Task: estimate the PBEsol on HSE06 geometries result for Cl substituting for O complexed with N substituting for O in monoclinic zirconia (P21/c) (charge +3, spin 1/2, on the O site with 3 Zr at a mean 2.09 Å and the O site with 3 Zr at a mean 2.09 Å, about C1 symmetry, nucleus: Zr with 6 O at 2.07 to 2.34 Å and 1 N at 2.26 Å, 2.26 Å from the atom with the most spin).
Answer: ⁹¹Zr quadrupole coupling constant C_Q 29.6 MHz and atomic spin population (Voronoi partitioning) -0.002 electrons

Task: estimate the PBEsol on r2SCAN geometries result for dissolved W in titanium disilicide (Cmcm) (rich limits set by the pure elements or spontaneous vacancies, ignoring other compounds) (remark: the same calculation in r2SCAN missed its lab check; this route is in doubt).
Answer: activation energy for Ti-vacancy-mediated diffusion at equilibrium under Ti-rich conditions, referenced to the most stable site 9.15 eV and Q (V_Ti mechanism, equilibrium, Si-rich, from the most stable site) 6.29 eV

Task: estimate the PW6B95-D3(BJ)//ωB97X-D3(BJ) result for the pre-reactive complex for the protonolysis reaction MoI4 + H2O2 → Mo(OOH)I3 + HI in the gas phase (triplet) (remark: not checked against measurements).
Answer: H(298 K) − ΣH(free reactants, 298 K) -43.0 kJ/mol

Q: What does HSE06 on r2SCAN geometries give for a Ga atom (bonded to 4 O; 3.96 Å from the defect) at an O vacancy (charge 0; the missing O was bonded to 3 Ga; nearest metals Ga at 1.5 Å, Ga at 2.0 Å, Ga at 2.1 Å, In at 3.5 Å and Ga at 3.7 Å) in amorphous In-Ga oxide (In:Ga = 1:5) (remark: such values missed their lab check; a learned potential made the glass)?
A: The nuclear quadrupole coupling constant C_Q of ⁷¹Ga is 16.1 MHz.

Task: estimate the ωB97M-V/C-PCM//B3LYP-D4 result for aqueous Sn–N bond cleavage by HF and H3O⁺ in the SnF3-NHSn(OH)3 cluster model of an oxidized tin nitride surface (3 further explicit waters, etchant at 1 mol/L, its parts already together, a path on which the metal first binds the new group) (remark: this method missed its lab check; the metal has fewer neighbors than in many solids, so may react far more easily than its film; the metal may hold too few waters; ωB97M-V's barriers on metals are below measured ones; forms with a further bridge, which can be much lower, were left out).
Answer: activation free energy at 25 °C (largest rise from the reactants or any earlier minimum) 74.0 kJ/mol and log10 of the per-bond transition state theory rate in s⁻¹ at 25 °C with 1 M preformed etchant complex -0.2

Task: estimate the HSE06 result for Ta substituting for Hf complexed with Zr substituting for Hf in o-hafnium oxide (Pca21) (charge -1, spin 1, about C1 symmetry, nucleus: Hf with 7 O at 2.05 to 2.23 Å, 3.42 Å from the atom with the most spin) (remark: the electron may be partly the host's own).
Answer: atomic spin population (Voronoi partitioning) 0.011 electrons, s-projected spin magnetization within the atom's PAW sphere 0.001 electrons and atomic d spin population ρ_d (PAW sphere) 0.010 electrons

Task: estimate the harmonic transition-state theory on RPBE//rev-vdW-DF2 result for the reaction Ir(hfac)(CO)2* → Ir(CO)2* + hfac* on Ir(111) precovered with 7.4 Si per nm² (1.61 nm² cell, hfac: hexafluoroacetylacetonate) (remark: only an estimate, as no saddle converged; may be too fast, as any rise to the separated fragments isn't counted).
Answer: log10 γ at 300 °C, γ = reaction probability per gas-surface collision -10.9

Task: estimate the PBEsol with a finer k-mesh on r2SCAN+rVV10 geometries result for an orthorhombic (Pca2_1) ZrO2(001) ferroelectric capacitor with W(110) electrodes at zero bias (8 cation planes thick, bcc W strained to fit the film, abrupt single-domain model, polarization counted from cubic fluorite, with 1 O added for each outermost cation at its top interface, polarized toward the top interface) (remark: not checked against measurements; includes any change in the interface's reconstruction).
Answer: formation energy of the O-rich interface from the stoichiometric one, referenced to O2 at 0 K without correction -3.85 eV per O added

Task: estimate the G0W0@ωB97X-D3(BJ)//ωB97X-D3(BJ) result for gaseous CrO2(OiPr)2 (name: diisopropoxodioxochromium) (remark: not checked against measurements).
Answer: ionisation energy of occupied level 7, counted from the highest, degenerate levels grouped 13.2 eV, ionisation energy of occupied level 8, counted from the highest, degenerate levels grouped 13.4 eV, ionisation energy of occupied level 9, counted from the highest, degenerate levels grouped 13.8 eV, ionisation energy of occupied level 10, counted from the highest, degenerate levels grouped 14.0 eV, ionisation energy of occupied level 11, counted from the highest, degenerate levels grouped 14.1 eV and ionisation energy of occupied level 12, counted from the highest, degenerate levels grouped 14.5 eV

Task: estimate the B3LYP-D4/C-PCM result for the third saddle point along the aqueous acidic hydrolysis path of the Si-N bond of Si(OH)3-NHSiH3 (cluster model for silicon nitride) with H3O⁺ (4 further explicit waters, etchant at 1 mol/L, associative path; at this point: Si-N breaks).
Answer: Si–N(leaving group) distance 2.377 angstrom and magnitude of the imaginary wavenumber 170 1/cm

Q: What does transition-state theory on RPBE with r2SCAN+rVV10's prefactor give for an individual Pd atom on the (0001) surface of Zn (remark: the same calculation in r2SCAN+rVV10 missed its lab check on barriers; only a scale, as the barrier is under 3 kT)?
A: The hopping rate per path in the easiest direction at 25 °C is 1.1e+12 s⁻¹, the hopping rate per path in the easiest direction at 100 °C is 1.3e+12 s⁻¹, the hopping rate per path in the easiest direction at 250 °C is 1.5e+12 s⁻¹ and the hopping rate per path in the easiest direction at 400 °C is 1.6e+12 s⁻¹.

Task: estimate the HSE06 result for Ga on Si's site next to S on Si's site in diamond cubic Si (Fd-3m) (charge 0, spin 1/2, about C3v symmetry, nucleus: Si with 4 Si at 2.36 to 2.37 Å, 5.88 Å from the atom with the most spin, mean of 6 alike) (remark: probably depends on the cell's size; the isotropic part lacks core polarization).
Answer: smallest-magnitude principal value of the ²⁹Si hyperfine tensor -18.4 MHz, ²⁹Si principal hyperfine coupling constant (intermediate in magnitude) -18.6 MHz and silicon-29 hyperfine interaction along the principal axis of strongest coupling -20.0 MHz

Q: What does r2SCAN+rVV10 give for the band of the Si-O stretch of OH bonded to Si (2 modes per cell) at the reacting site before the step Hf-O-H* + SiCl4 → Hf-O-SiCl3* + HCl (earlier: HfCl4 binds at O-H and loses Cl as HCl, then H2O replaces the grafted group's Cl with OH, releasing HCl (three times)) on (101)-oriented alpha-cristobalite SiO2 with 4.9 Q3 Si-OH surface sites per nm² (1.6 nm² cell) (remark: not checked against measurements)?
A: The IR intensity per cell with the field normal to the surface is 110 km/mol.

Task: estimate the LDA result for layered hexagonal (held flat) AlN with C on 4.17% of the anion sites and O on 4.17% of the anion sites (stress-free, Al48C2N44O2 cell) (remark: not checked against measurements).
Answer: unit-cell parameter a 3.279 angstrom and unit-cell edge c 4.124 angstrom

Q: What does r2SCAN ΔSCF on r2SCAN+rVV10 geometries give for a C atom (bonded to 2 H, N and C; one of 4 alike) of intact adsorbed Zr(NEtMe)4 on am-Al2O3 with a surface OH concentration of 7.2 per nm² (coverage 0.45 per nm²) (remark: its lab check passed, but had no case like this; one small patch, and a learned potential made the glass; the surface is metastable, as it has a lower form; at best metastable, as a reacted form is lower; a bond of the surface opens)?
A: The C 1s BE (vs. E_vac of the adsorbate-free surface, one-point calibration to experiment) is 290.72 eV.

Q: What does HSE06 give for Al substituting for Ga complexed with Li substituting for Ga in β-gallium oxide (C2/m) (charge -1, spin 1/2, on the Ga site with 4 O at a mean 1.84 Å and the Ga site with 6 O at a mean 2.00 Å, about C1 symmetry, nucleus: Ga with 6 O at 1.92 to 2.09 Å, 2.01 Å from the atom with the most spin) (remark: the isotropic part lacks core polarization)?
A: The gallium-69 contact hyperfine constant is -67.8 MHz and the ⁶⁹Ga anisotropic hyperfine parameter b (A∥ = a + 2b) is -0.91 MHz.

Task: estimate the DD-RSH-CAM result for B substituting for Sb in Al2SbAs (P-4m2) (an ordered alloy) (remark: not converged with the cell's size; spin-orbit coupling matters here, and is left out; may be too deep).
Answer: acceptor level (0/−1) above E_v 0.09 eV, acceptor level (0/−1) below E_c 1.34 eV, double acceptor level (−1/−2) above E_v 0.59 eV and double acceptor level (−1/−2) below E_c 0.84 eV

Task: estimate the rev-vdW-DF2 result for the band of the skeletal bend at CH bonded to two C and two W (mixed with the skeletal bend at C bonded to two C, N and two W; one mode per cell) at the reacting site after the step aniline → NHPh* + H* (aniline dissociates at a bond to H) on bare W(110) (1.1 nm² cell) (remark: such values missed their lab check in r2SCAN+rVV10; the product may have lower forms).
Answer: ν̃_harm 543 1/cm

Q: What does HSE06 ΔSCF on r2SCAN+rVV10 geometries give for a Cl atom (in AlCl2; bonded to Al; accepting an H bond from O; one of 2 alike) of the adsorbed product of the step O-H* + AlCl3 → O-AlCl2* + HCl on hydroxyl-covered anatase TiO2(001) with a terminal OH density of 4.7 × 10¹⁴ cm⁻² (coverage 0.78 per nm²) (remark: its lab check passed, but had no case like this; the real surface's full reconstruction is left out; the product may have lower forms)?
A: The Cl 2p3/2 BE (vs. E_vac of the adsorbate-free surface, one-point calibration to experiment) is 204.43 eV.

Task: estimate the rev-vdW-DF2 result for SiH2I/CoSi(100) (Co/Si termination, acac precoverage 2.6 × 10¹⁴ cm⁻²) (1.56 nm² cell, acac: acetylacetonate) (remark: this method missed its lab check on clean surfaces).
Answer: formation energy w.r.t. SiH4(g) + HI(g) + H2(g) -1.33 eV

Task: estimate the r2SCAN+rVV10 result for a T-phase (P42/nmc) ZrO2 (101) film with 6 layers of metal ions and vacuum on both sides (indexed on a 3.6 × 3.6 × 5.2 Å cell, with 2 H2O taken up on each face, doped with 1 Al for Zr and 1 interstitial H per 45 Å² cell, dopants in the outermost cation layer) (remark: not checked against measurements; sensitive to the arrangement of H).
Answer: E_vac offset change vs. undoped film (dopant-side face − far face) 0.29 eV

Task: estimate the HSE06 result for a molecule of O2 occupying an interstice in an amorphous oxide of In and Zn in the atomic ratio 1:2 (remark: a learned potential made the glass; not checked against measurements, and a related check on crystals missed).
Answer: s.d. of the 0/-2 charge transition level (CTL) among sites beside voids 0.22 eV and s.d. of the 0/-1 charge transition level (CTL) among sites beside voids 0.37 eV

Q: What does rev-vdW-DF2 give for substitutional Ta on the Hf site adjacent to a S vacancy in freestanding single-layer 1T-HfS2 (remark: depends on the cell's size; a carrier spreads over the cell; not checked against measurements)?
A: The binding energy of the complex (energy released on pairing) for neutral pair from neutral constituents is 0.15 eV.

Q: What does PBEsol on HSE06 geometries give for interstitial H (charge +1; 4.0 Å into the amorphous Al2O3 from the interface at the Si face (0001) of 4H-SiC; nearest its centre are H at 0.0 Å, O at 1.0 Å and O at 2.2 Å) in a stack of Al2O3 on 4H-SiC(0001) (remark: atoms' shifts narrowly missed their lab check; one small model of the interface)?
A: The change in initial-state O 1s binding energy caused by the defect at one atom 1.0 Å from its centre is 2.66 eV, the change in initial-state O 1s binding energy caused by the defect at one atom 2.2 Å from its centre is 0.58 eV, the change in initial-state Al 2p binding energy caused by the defect at one atom 2.3 Å from its centre is 0.91 eV, the change in Al 2p binding energy on introducing the defect (initial-state model, single atom, lower in value of 2 kinds of site 2.5 Å from the defect centre) is 0.40 eV, the defect-induced ΔE_B(Al 2p) (initial state, one atom 2.5 Å from the defect center, higher of 2 distinct values there) is 0.71 eV and the change in initial-state O 1s binding energy caused by the defect at one atom 2.6 Å from its centre is 0.42 eV.

Task: estimate the r2SCAN+rVV10 result for wz-ZnO with Ge and compensating vacancies on 2.08% and 2.08% of the cation lattice sites, respectively (stress-free, one quasi-random Zn46GeO48 cell, lowest unconstrained path found for polarization reversal in 48 formula units).
Answer: volume per cation site at the transition state 23.88 Å³, transition-state c/a ratio 1.602 and calculated band gap (at the transition state) 1.15 eV

Q: What does PW6B95-D3(BJ)//ωB97X-D3(BJ) give for the gas-phase abstraction Ru(C2H5)Cp(CO)2 + F → Ru(CH3CH)Cp(CO)2 + HF (remark: the same calculation in ωB97M-V missed its lab check on transition metals' reaction enthalpies)?
A: The enthalpy change from reactants to products at 298 K is -159.1 kJ/mol.

Task: estimate the harmonic transition-state theory on rev-vdW-DF2 result for the surface reaction NiHCl_ads + H_ads → NiCl_ads + H2_ads on Al-terminated NiAl(100) (remark: this method missed its lab check on barriers; no saddle was found on the path).
Answer: log10(k_f/s⁻¹) at 200 °C, per site at unit coverages 3.1, log10(k_f/s⁻¹) at 300 °C, per site at unit coverages 5.6, log10(k_f/s⁻¹) at 400 °C, per site at unit coverages 7.3 and base-10 logarithm of the per-site reverse rate constant in s⁻¹ at 300 °C and unit coverages 12.2

Task: estimate the HSE06 on r2SCAN geometries result for MgZnO2 (Pmc21) with Al replacing 12.5% of the Zn atoms, i.e. 2.6×10²¹ Al atoms per cm³ (ordered alloy, periodic array of neutral dopants, at the undoped r2SCAN lattice, no spin-orbit coupling) (remark: not checked against measurements).
Answer: E_F relative to the CB edge (undoped host, rigid bands, equal number of added electrons) 1.589 eV and rigid-band density of states at the Fermi level of the undoped host at the same electron concentration 3.3e+21 per eV per cm³

Q: What does PBEsol on r2SCAN geometries give for Ag on Nb's site in amorphous Ni60Nb40 (mean over sites) (remark: not checked against measurements; a learned potential made the glass; only 2 sites gave a value; sites were chosen for an easy hop of the host's atom)?
A: The dopant–vacancy pair binding energy, adjacent Nb vacancy, positive if attractive is -0.08 eV and the barrier to jump into a neighbouring Nb vacancy is 0.79 eV.

Q: What does r²SCAN give for a Si dangling bond back-bonded to three O atoms near the SiO2/Si(001) interface (3.1 Å into the amorphous SiO2 from interface 1, total charge 0, reaction: Si• + HCl → Si-Cl + H) (remark: one path at one site in one model; not checked against measurements)?
A: The initial-state energy relative to the isolated neutral dangling bond and gas-phase HCl is -0.26 eV, the relative energy of the transition state (zero: separated neutral dangling bond and HCl gas molecule) is 0.19 eV, the energy of the reaction-path end point relative to the neutral dangling bond and HCl at infinite separation is -0.55 eV and the reaction energy ΔE_r with non-interacting reactants and non-interacting products is -0.50 eV.

Task: estimate the PBEsol result for polar orthorhombic (Pca21) Hf0.5Zr0.5O2 with Ce on 12.5% of the cation sites ((001) film at 0% biaxial strain, one quasi-random Hf14Zr14Ce4O64 cell, lowest unconstrained path found for polarization reversal in 32 formula units) (remark: not checked against measurements).
Answer: transition-state energy for polarization switching, relative to the initial polar state 34.5 meV per formula unit

Q: What does r²SCAN give for an O vacancy in the near-interface region of SiO2 on polar-face GaN (1.1 Å into the amorphous SiO2 from interface 2, the N face, (000-1), of GaN against SiO2, total charge 0, reaction: Si-Si + H2 → Si-H + H-Si) (remark: one path at one site in one model; not checked against measurements)?
A: The formation energy of the initial state from the neutral site and gas-phase H2 is -0.02 eV, the apparent activation energy relative to the separated neutral site and gas-phase H2 is 2.44 eV and the energy of the reaction-path end point relative to the neutral site and H2 at infinite separation is 0.64 eV.